Computed values

DFT (r2SCAN) run on tantalum aluminum carbide (TaAlC2) in I-42d finished: bulk elastic modulus = 178 GPa
hybrid DFT (HSE06) run on tin germanide (SnGe) in P63mc finished: E_f = 0.05 eV atom⁻¹
DFT (r2SCAN) run on copper iridium oxide (CuIr3O8) in Cmmm finished: calculated Eg = 0.00 eV
hybrid DFT (HSE06) run on indium gallium selenide (In3GaSe3) in Pnnm finished: calculated Eg = 0.88 eV
derived from AMSET without the carriers' screening of phonons (r²SCAN's bands fitted to HSE06's, with spin-orbit coupling), and from the phonons' Boltzmann equation (r²SCAN+rVV10) run on indium selenide (In4Se5) in C2, temperature: 600, bands: hse06, carriers: electrons, doping: 19 finished: peak n-type ZT at 600 K with the lattice thermal conductivity scaled from 300 K = 0.65
DFT (r2SCAN) run on Pt5P5HS5Cl2 in Pc, (310) facet finished: E_surf = 0.77 J/m^2
r²SCAN+rVV10 run on In4Te2S in Pnnm finished: V/N = 30.0 Å3/atom
r²SCAN+rVV10 run on rutile-type zirconia finished: bulk elastic modulus = 217 GPa [expt.: ZrO2 (ZrO2 type, 7-coordinated, P21/c): bulk modulus = 210 GPa]